DFT results

| Formula | Space group | Case | Theory | Remark | Result |
|---|---|---|---|---|---|
| unpassivated (110) face of rutile-structured TiO$_{2}$ | - | ordered monolayer of the phosphonic acid C2H7O3P (R-PO(OH)2 → RPO3H* + H*, R = ethyl, H* on a surface anion) | BEEF-vdW on rev-vdW-DF2 geometries | this kind of calculation missed its lab check; sensitive to the slab's thickness; at one density or more, not every molecule is bonded to the surface; at one density or more, a proton has passed between the heads, so the equation gives their average form; at one density or more, protons moved, so the layer isn't quite the equation's product | grafting density σ with minimum energy per molecule (σ = 2.61, 3.49 or 5.23) 2.61 molecules/nm² |
| aluminum nitride (AlN) | - | Ag$_{\mathrm{Al}}$, charge +1, 3 unpaired electrons, no free-carrier scattering, 1e20 defects/cm³, 300 K, relaxation-time approximation | HSE06 (partly with r2SCAN force constants) + T-matrix and Boltzmann transport | the same calculation in r2SCAN missed its lab check on dopants that give free carriers; the defect's scattering is probably a little low; leaves out scattering by the defect's spin or reorientation; from a small supercell, whose images affect the defect strongly | cut-off frequency below which phonon modes account for 50% of the lattice heat conduction 5.6 THz; phonon mean-free-path threshold below which 50% of heat conduction occurs 65 nm |
| Ti2AlC | P63/mmc | Sb migration by the vacancy mechanism, on Al's site, paired with a vacancy of Al | RPBE on r2SCAN geometries | not checked against measurements | E$_{b}$(solute–vacancy), with E$_{b}$ > 0 for attraction 0.21 eV |
| tetragonal SrTiO3 | I4/mcm | Al on Ti's site next to F on O's site, charge 0, on the O site with 2 Ti at 1.96 Å and 4 Sr at 2.76 Å | r²SCAN | such values missed their lab check | initial-state contribution to the O 1s XPS binding-energy shift from the pristine crystal, averaged over 4 atoms 2.1 Å from the defect centre -0.17 eV; O 1s initial-state CLS (binding-energy scale, perfect-crystal reference) of one atom at a distance of 2.8 Å from the defect centre -0.13 eV; initial-state contribution to the O 1s XPS binding-energy shift from the pristine crystal, averaged over 3 atoms 3.5 Å from the defect centre -0.01 eV; O 1s initial-state CLS (binding-energy scale, perfect-crystal reference) of one atom at a distance of 3.6 Å from the defect centre 0.04 eV; O 1s initial-state CLS (binding-energy scale, perfect-crystal reference) of one atom at a distance of 4.8 Å from the defect centre 0.13 eV; O 1s initial-state CLS (binding-energy scale, perfect-crystal reference) of one atom at a distance of 5.0 Å from the defect centre 0.42 eV |
| a-In–Ga–Zn–O with cation ratio In:Ga:Zn = 3:1:1 | - | O atom (bonded to 3 In; 2.82 Å from the defect) at an O vacancy with one H 2.8 Å away (charge -1; as H on metal; the missing O was bonded to 3 In; the metals nearest to the vacant site are In at 1.6 Å, In at 1.8 Å, In at 2.3 Å, In at 3.2 Å and Ga at 3.6 Å) | r²SCAN | not checked against measurements; a learned potential made the glass; it may ionize in a larger cell; metals trap two of the electrons, and in HSE06 such forms are almost never as stable as charge +1; without the cell's charged background, about 0.2 eV higher per unit of positive charge; with the core hole its sign may differ | initial-state oxygen 1s core-electron binding energy minus its mean value in the film without defects -0.42 eV; O 1s binding energy shift in the initial-state approximation, relative to the same atom without the defect 0.25 eV |
| second transition state in the aqueous cleavage of the Si-O bond of Si(OSiH3)2(OH)-OH (a cluster model of SiO2) by HF with HCl | - | 3 further explicit waters, etchant at 1 mol/L, its parts already together, associative path; at this point: Si-O breaks | B3LYP-D4/C-PCM | - | distance between the central Si and the leaving O 2.299 Å; magnitude of the imaginary wavenumber 134 cm-1 |
| a-In–Ga–Zn–O with cation ratio In:Ga:Zn = 5:1:6 | - | 12 non-hydroxyl O atoms (those within 4 Å of the defect) at interstitial H (charge +1; as a hydroxyl; nearest metals In at 2.6 Å, Zn at 2.7 Å, In at 2.8 Å, In at 2.8 Å and Ga at 2.9 Å) | r²SCAN | not checked against measurements; a learned potential made the glass; without the cell's charged background, about 0.2 eV higher per unit of positive charge | site-averaged initial-state O 1s CLBE shift relative to the same sites without the defect 0.05 eV |
| gallium phosphide (GaP) | - | V$_{\mathrm{P}}$-Te$_{\mathrm{P}}$ complex, in its lowest form at each charge | DD-r2SCAN | not checked against measurements | relaxation volume ΔV$_{rel}$ of the 0 charge state -4.5 Å3; lowest (most negative or least positive) strain derivative of the formation energy among defect orientations, (001) biaxial tension, q = 0 -64 meV/%; max. slope of formation energy vs. (001) biaxial tensile strain across orientational variants of the defect, charge 0 215 meV/%; strain derivative of the defect formation energy for uniaxial stress along [110] (tensile strain positive), charge state 0, minimum over defect orientations -51 meV/%; rate of change of the formation energy with uniaxial-stress tensile strain along [110], q = 0, highest value over orientations 119 meV/% |
| tetragonal P42/nmc ZrO$_{2}$ with Nd substituting 6.25% of the cation sites and charge-compensating vacancies on 1.56% of the O sites | - | clamped to the polar phase's (001) plane at -2% biaxial strain, in its own lowest orientation, one quasi-random Zr30Nd2O63 cell | r²SCAN | not checked against measurements | min(a$_{pc}$, b$_{pc}$, c$_{pc}$) 4.994 Å; intermediate pseudocubic lattice constant 5.205 Å; pseudocubic long-axis length 5.242 Å |
| a-In–Ga–Zn–O with cation ratio In:Ga:Zn = 4:1:1 | - | O atom (bonded to 2 In, 1 Ga and 1 Zn; 2.97 Å from the defect) at an O vacancy with one H 3.2 Å away (charge -1; as H on metal; the missing O was bonded to 2 In, 1 Ga and 1 Zn; the metals nearest to the vacant site are Ga at 1.5 Å, In at 1.9 Å, In at 2.1 Å, Ga at 3.7 Å and In at 3.8 Å) | r²SCAN | such values missed their lab check; a learned potential made the glass; it may ionize in a larger cell; metals trap two of the electrons, and in HSE06 such forms are almost never as stable as charge +1; includes a lasting rearrangement of the glass | NQCC C_Q for ¹⁷O -2.49 MHz; quadrupolar asymmetry parameter η$_{Q}$ 0.63 |
| bare ruthenium (0001) substrate | - | band of the bend of CH bonded to two C and Ru (the 6th highest in wavenumber of 6 such; 3 modes per cell) at the reacting site before the step C5H5* → C5H4* + H* (earlier: Cp is adsorbed alone), 1.0 nm² cell | r2SCAN+rVV10 | not checked against measurements | per-cell infrared absorption intensity for light polarized normal to the surface 16 km/mol |
| cadmium selenide (CdSe) | P6$_{3}$mc | O replacing Se at the I$_{2}$ fault, (0001) plane,, charge 0, relative to its site in the bulk | HSE06 on r2SCAN geometries (VASP) | not checked against measurements | site energy E$_{site}$ in cubic (ABC) stacking at a distance of 0.4 Å from the central plane of the fault in the anion-face direction 0.028 eV; site energy at 3.1 Å from the fault center toward the cation face (cubic stacking) 0.027 eV; relative defect energy ΔE at a hexagonal (h) site 4.0 Å from the fault mid-plane towards the anion-polar face -0.001 eV |
| P21/c ZrO$_{2}$ with 6.25% of the cations replaced by Sn | - | clamped to the polar phase's (111) plane at +2% biaxial strain, in its own lowest orientation, one quasi-random Zr30Sn2O64 cell | DFT-LDA | not checked against measurements | average low-frequency dielectric constant at constant strain 20.5; static permittivity normal to the film at fixed strain, with its long axis at about 55° to the film's normal, its twofold axis at about 55° to the film's normal and the normal within its obtuse angle 21.0; tr(ε$_{∞}$)/3 5.45; lowest principal static κ at fixed strain 17.7; intermediate principal value of the clamped static dielectric tensor 21.4; maximum principal value of the clamped static dielectric tensor (constant strain) 22.6 |
| (001)-(2×1) surface of Si with a Ge surface layer one atom thick, clean away from the reaction site | - | reaction GeCl3* → GeCl2* + Cl* (decomposition of an adsorbed fragment; the group's Cl moves to a surface Ge atom that is two bonds from its site, and its Ge atom bonds to a surface Ge atom that is two bonds from its site) at the two atoms of one dimer (Ge-GeCl3 and Ge-Cl), 2.36 nm² cell | HSE06-D3(BJ)//r2SCAN+rVV10 | r2SCAN+rVV10 missed its lab check on barriers; a state with two lone dangling bonds may have a lower, spin-polarized form; may be too high, as neighbouring dimers tilt alike at a saddle | activation energy 0.71 eV; reverse barrier 0.83 eV |
| a single Co adatom on one layer of pseudomorphic Ni on Cu(111) | - | - | GGA-PBEsol | not checked against measurements; the added element's arrangement is assumed | adatom migration barrier for hopping in the most favorable direction 0.132 eV |
| bare Pd(111) slab | - | reacted ClF3 (split into Cl (on Pd) and 3 × F (on Pd)), coverage 0.95 per nm² | r2SCAN on r2SCAN+rVV10 geometries | other products may be lower | work function Φ of the adsorbate/substrate system 6.01 eV |
| a regular Si-O bond near the interface of SiO2 on GaN(1-100) | - | 1.3 Å into the amorphous SiO2 from interface 1, total charge 0, reaction: Si-O + H2O → Si-OH + H-O | r2SCAN+rVV10 | one path at one site in one model; the bonds that change differ from those named; may include a change elsewhere in the stack; not checked against measurements | E$_{IS}$ − E(site⁰) − E(H$_{2}$O, gas) -0.39 eV; transition-state energy relative to the isolated neutral site and gas-phase H$_{2}$O 1.75 eV; FS energy referenced to the separated reactants, neutral site and gas-phase H$_{2}$O -0.72 eV |
| cleavage of the In–As bond by HF in water for the In(OH)$_{2}$(H$_{2}$O)-AsH$_{2}$ cluster model of InAs | - | 6 further explicit waters, etchant at 1 mol/L, a path on which the metal first binds the new group | ωB97M-V/C-PCM//B3LYP-D4 | this method missed its lab check; includes the metal's uptake of water; the metal may hold too few waters | Gibbs energy ΔG of the post-reactive complex relative to the reactants at infinite separation (25 °C) -19.6 kJ/mol |
| pseudomorphic Si0.5Ge0.5 on Si(001) | - | Si atom (bonded to 2 Si at 2.35 to 2.61 Å and 2 Ge at 2.40 to 2.48 Å; 2.0 Å from the defect's centre; 4.6 Å into the Si0.5Ge0.5 from the interface) at a Si vacancy (charge -2; 3.5 Å into the Si0.5Ge0.5 from the interface) in a stack | HSE06 ΔSCF | atoms' shifts narrowly missed their lab check; one small model of the interface; the frozen core made Si's shifts 12% too large in test molecules | Si 2p binding energy shift referenced to the average in the interior of defect-free Si$_{0.5}$Ge$_{0.5}$ -0.70 eV |
| a single Ta adatom on Ni(111) under 1.5% of biaxial tension | - | - | RPBE | the same calculation in r2SCAN+rVV10 missed its lab check on metal adatoms | adsorption energy relative to the free atom (negative = bound) -5.966 eV |
| α-AlF$_{3}$(01-12) with an added AlF$_{3}$ monomer | - | ligand transfer F* + B(CH3)3 → CH3* + BF(CH3)2, which hands CH3 to the added Al atom (originally bonded to 5 F), 1.92 nm² cell | r2SCAN+rVV10 | the product has a lower form | zero-point vibrational energy correction to the overall reaction energy, separated reactants to separated products -0.02 eV |
| amorphous Ga-Zn-O with Ga:Zn = 5:1 | - | O atom (bonded to 2 Ga and 1 Zn; 3.60 Å from the defect) at an O vacancy holding two H (charge +2; as one H on metal and a hydroxyl; the missing O was bonded to 3 Ga; nearest metals Ga at 1.6 Å, Ga at 2.6 Å, Ga at 3.0 Å, Ga at 3.3 Å and Ga at 3.3 Å) | r²SCAN | such values missed their lab check; a learned potential made the glass; the sign means little, as η is near 1 | NQCC C_Q for ¹⁷O 4.38 MHz; quadrupolar asymmetry parameter η$_{Q}$ 0.97 |
| gallium nitride (GaN) | - | V$_{\mathrm{Ga}}$-S$_{\mathrm{N}}$ complex, charge -1, C1 but nearly Cs symmetry, local vibrational mode: the 4th highest of 4, in a phonon gap | r²SCAN | - | fraction of the mode's kinetic energy localized on the defect's S atom 0.37; squared amplitude of the normalised mass-weighted eigenvector on a Ga atom 2.26 Å from the defect S, larger of 2 such values 0.21; mode KE fraction on one Ga at 2.26 Å from defect S (lower of 2 values) 0.09; fraction of the mode's kinetic energy on a Ga atom 2.24 Å from the defect's S atom 0.06; angle between the c axis and the displacement of the defect S atom 79 deg |
| the aqueous cleavage of the Ga-N bond of Ga(OH)F(H2O)-NHGa(OH)2(H2O) (a cluster model of GaN) by HF2⁻ | - | 3 further explicit waters, etchant at 1 mol/L, an alternative to the lowest path found, a path on which the metal first binds the new group | ωB97M-V/SMD//B3LYP-D4 | this method missed its lab check; the metal has fewer neighbors than in many solids, so may react far more easily than its film; the metal may hold too few waters; ωB97M-V's barriers on metals are below measured ones; forms with a further bridge, which can be much lower, were left out | Gibbs energy of activation at 25 °C taken as the largest increase from the reactants or any preceding minimum 75.6 kJ/mol |
| tungsten (W) | Pm-3n | migration of the Cr interstitial | r²SCAN | - | net Bader charge of the Cr atom in the transition state -0.10 e; m_Cr at the TS 0 μ_B; relaxation volume ΔV$_{rel}$ at the transition state 16.4 Å3; minimum Cr-W distance at the transition state 2.08 Å |
| amorphous In-Ga-Zn oxide (In:Ga:Zn = 2:1:3) | - | Zn atom (bonded to 4 O; 3.99 Å from the defect) at an O vacancy holding one H (charge -1; as H on metal; the missing O was bonded to 1 In and 2 Zn; nearest metals Zn at 1.2 Å, In at 1.8 Å, Zn at 2.0 Å, Zn at 3.2 Å and Zn at 3.3 Å) | LAK on r2SCAN geometries | such values missed their lab check; a learned potential made the glass; it may ionize in a larger cell; metals trap two of the electrons, and in HSE06 such forms are almost never as stable as charge +1 | QCC C_Q for Zn-67 31.5 MHz |
| iridium (Ir) | Fm-3m | random substitution of iridium by indium, 2.9 per 100 lattice sites | LDA on PBEsol geometries | - | density of states at the Fermi level 0.89 states/(eV atom) |
| monoclinic hafnia | P2$_{1}$/c | Zr$_{\mathrm{Hf}}$-Sr$_{\mathrm{Hf}}$ complex, charge -1, spin 1/2, about C1 symmetry, nucleus: Sr with 7 O at 2.28 to 2.48 Å, part of the defect, 2.37 Å from the atom with the most spin | DD-PBE0 on HSE06 geometries | the isotropic part lacks core polarization | ⁸⁷Sr Fermi contact constant a -17.1 MHz; ⁸⁷Sr anisotropic hyperfine coupling b (A∥ = a + 2b) -5.62 MHz |
| β-silicon nitride | - | Ti$_{\mathrm{Si}}$-P$_{\mathrm{Si}}$ complex, charge -2, spin 1/2, about C1 symmetry, nucleus: N with 1 P at 1.66 Å, 1 Si at 1.69 Å and 1 Ti at 1.94 Å, 1.94 Å from the atom with the most spin | HSE | - | a$_{iso}$(¹⁴N) -4.89 MHz; dipolar hyperfine coupling T of ¹⁴N (A∥ = A$_{iso}$ + 2T) -0.63 MHz; quadrupolar coupling constant C$_{Q}$ for nitrogen-14 2.30 MHz; electric field gradient asymmetry parameter 0.16; Voronoi atomic spin population ρ 0.017 electrons; site-projected net spin of s character (PAW sphere) -0.002 electrons |
| non-polar orthorhombic (Pbcn) HfO2 with Sc on 12.5% of the cation sites and Mo on 6.25% of the cation sites | - | stress-free, one quasi-random Hf26Sc4Mo2O64 cell | DFT-LDA | not checked against measurements | min(a$_{pc}$, b$_{pc}$, c$_{pc}$) 4.857 Å; intermediate pseudocubic lattice constant 5.134 Å; pseudocubic long-axis length 5.644 Å |
| diffusion of the pair of substitutional Al and a vacancy on Ti sites along the Σ5 (210)[001] symmetric tilt grain boundary in rock-salt TiN | - | - | RPBE | not checked against measurements | E$_{segr}$ vs the same defect in bulk TiN (<0 = bound) -0.58 eV |
| HCN adsorbed on Al/Cu-terminated θ-CuAl$_{2}$(101) | - | - | detailed balance with unit sticking on RPBE//rev-vdW-DF2 | the same calculation in rev-vdW-DF2 missed its lab check on binding energies | log10 k$_{des}$ (s⁻¹) at 200 °C 10.8; log10 k$_{des}$ (s⁻¹) at 300 °C 11.9; log10 k$_{des}$ (s⁻¹) at 400 °C 12.7 |